Simulation summary

| compound | system | theory | remark | result |
|---|---|---|---|---|
| Co(CO)3(NO)(ads) on CoSi2(111) with Si termination and a precoverage of 16.1 Si/nm² | cell cross-section 1.12 nm^2 | rev-vdW-DF2 | this method missed its lab check on clean surfaces | adsorption energy, with more negative values meaning stronger binding -0.78 eV |
| atomic hydrogen adsorbed on a freestanding buckled honeycomb monolayer of antimony | - | rev-vdW-DF2 | not checked against measurements | binding energy of the free neutral atom to the sheet (positive if bound) 1.36 eV |